Within PBEsol + transition-state theory with r2SCAN vibrations, a Rh interstitial (Rh_i) in AlRh (Pm-3m) (remark: the same calculation in r2SCAN missed its lab check on diffusion in compounds) is found to have a log10 Dd (Dd in cm²/s, diffusivity of the defect itself, T = 300 °C) of -6.8.